crystal	space group	system	measured	functional	ionization energy [eV]
gallium monoselenide (GaSe)	-	isolated sheet	-	HSE06@PBE	5.98
caesium triiodide (CsI3)	Pnma	(001) surface plane, 5.2 Å thick film	-	DFT-PBE	6.08
Zn2SeTe	R3m	(11-20) surface, 8.4 Å film	-	HSE06@PBE	6.00
SrIn2P2 (11-20)	P63/mmc	4.1 Å thick film	-	DFT-PBE	3.69
layered LiMoO2 (11-20)	R-3m	5.5 Å thick film	-	revPBE	2.87
ZnO	P42/mnm	(100) surface, 8.3 Å film	ZnO (P63mc): ionisation energy 7.92 eV	HSE06@PBE	7.16
ZrSnSe4	Imma	(110) surface, 5.4 Å film	-	DFT-PBE	5.64
magnesium tetrahydroaluminate (MgAl2H8)	P-3m1	isolated sheet, number of layers: 3	-	PBE+D3(BJ)	7.74